Calculated properties

When Ni4Ta2O9 (#165) (T/K = 300) is calculated with r2SCAN+U, the lattice thermal conductivity (a) is 8.2 W/(m K), the lattice thermal conductivity (b) is 8.2 W/(m K) and the lattice thermal conductivity (c) is 8.2 W/(m K).
When CdGeO3 ilmenite (R-3) (at 600 K) is calculated with DFT (r2SCAN), the lattice thermal conductivity (a) is 4.7 W/(m K), the lattice thermal conductivity (b) is 4.7 W/(m K) and the lattice thermal conductivity (c) is 3.5 W/(m K).